[rVV10] BrCu2I5Te [P1, #1]: bulk modulus = 19 GPa